Computed values

Crystal  Case  Method  Remark  Mean adsorption energy per adsorbate (negative if bound) (0.9 per nm²) [eV]  Mean adsorption energy per adsorbate (negative if bound) (3.5 per nm²) [eV]  Mean adsorption energy per adsorbate (negative if bound) (5.3 per nm²) [eV]  Mean adsorption energy per adsorbate (negative if bound) (17.6 per nm²) [eV]
an adlayer of NO on W(110)  1.14 nm² cell  RPBE//rev-vdW-DF2  at best metastable in rev-vdW-DF2  -3.01  -3.00  -2.93  -1.21